Q: What does r²SCAN give for an O atom (neighbours Ga at 1.82 Å (which has 4 O), Zn at 1.94 Å (3 O), Zn at 1.96 Å (4 O); 2.62 Å from the defect) at interstitial H (charge -1; as H on metal; nearest metals Zn at 1.7 Å, Zn at 1.8 Å, Zn at 2.9 Å, In at 3.0 Å and Ga at 3.6 Å) in a-InGaZnO4 (low density, 5.24 g/cc) (remark: such values missed their lab check; a learned potential made the glass; usually not the lowest form at this charge; includes a lasting rearrangement of the glass; the sign means little, as η is near 1)?
A: The quadrupole coupling C_Q of ¹⁷O is 3.82 MHz and the field-gradient asymmetry η is 0.90.